Simulation summary

Calculations on CoNiSe₄ (space group P2/m, monoclinic) with r²SCAN+rVV10 yield a L* value of 79, a CIELAB a* of -1, a CIE 1976 b* coordinate of 3 and a chroma in the CIE L*a*b* colour space of 3. Calculations on YZr2Al6 (space group P6/mmm) with r2SCAN yield a L* value of 75, a CIELAB a* of 3, a CIE 1976 b* coordinate of 1 and a chroma in the CIE L*a*b* colour space of 3. With r2SCAN, we obtain for Zn₃AuAgCu (space group P2₁/m, monoclinic) a L* value of 90, a CIELAB a* of 1, a CIE 1976 b* coordinate of 6 and a chroma in the CIE L*a*b* colour space of 7. With r2SCAN, we obtain for Cu₅Zr (space group P6/mmm, hexagonal) a L* value of 81, a CIELAB a* of 2, a CIE 1976 b* coordinate of 5 and a chroma in the CIE L*a*b* colour space of 6. Calculations on Pd₆AgSe₈ (space group R-3, rhombohedral) with r2SCAN yield a L* value of 79, a CIELAB a* of -1, a CIE 1976 b* coordinate of 3 and a chroma in the CIE L*a*b* colour space of 3. Calculations on Zn₅RuTi₆ (space group Cmmm, orthorhombic) with r2SCAN yield a L* value of 80, a CIELAB a* of -1, a CIE 1976 b* coordinate of 5 and a chroma in the CIE L*a*b* colour space of 5. With r2SCAN, we obtain for InZn₅ (space group Cmmm, orthorhombic) a L* value of 92, a CIELAB a* of 6, a CIE 1976 b* coordinate of 0.00 and a chroma in the CIE L*a*b* colour space of 6. With r2SCAN, we obtain for Zn₃Ni₂La₄ (space group C2/m, monoclinic) a L* value of 81, a CIELAB a* of 0.00, a CIE 1976 b* coordinate of 0.00 and a chroma in the CIE L*a*b* colour space of 1. With r2SCAN, we obtain for AuAgMgCa (space group F-43m, cubic) a L* value of 94, a CIELAB a* of 0.00, a CIE 1976 b* coordinate of 4 and a chroma in the CIE L*a*b* colour space of 4. Calculations on Ag₅BS₄ (space group Pmmn, orthorhombic) with r2SCAN yield a L* value of 62, a CIELAB a* of -3, a CIE 1976 b* coordinate of -2 and a chroma in the CIE L*a*b* colour space of 3. Calculations on PbHf₂C (space group P6₃/mmc, hexagonal) with r2SCAN yield a L* value of 76, a CIELAB a* of 0.00, a CIE 1976 b* coordinate of -1 and a chroma in the CIE L*a*b* colour space of 1. With r2SCAN, we obtain for Al₃AuFe₂ (space group P4/mmm, tetragonal) a L* value of 77, a CIELAB a* of 5, a CIE 1976 b* coordinate of 9 and a chroma in the CIE L*a*b* colour space of 11. Calculations on PbCuTm (space group P6₃mc, hexagonal) with r2SCAN yield a L* value of 80, a CIELAB a* of -1, a CIE 1976 b* coordinate of 6 and a chroma in the CIE L*a*b* colour space of 6. With r²SCAN+rVV10, we obtain for Bi₁₂SnIr₄ (space group Im-3, cubic) a L* value of 81, a CIELAB a* of 1, a CIE 1976 b* coordinate of -2 and a chroma in the CIE L*a*b* colour space of 2. With r2SCAN, we obtain for BaCuMgSe3 (space group Cmcm) a L* value of 42, a CIELAB a* of -6, a CIE 1976 b* coordinate of -10 and a chroma in the CIE L*a*b* colour space of 11. With r2SCAN, we obtain for Mo₁₄TaHf (space group Cmmm, orthorhombic) a L* value of 81, a CIELAB a* of 1, a CIE 1976 b* coordinate of 0.00 and a chroma in the CIE L*a*b* colour space of 1.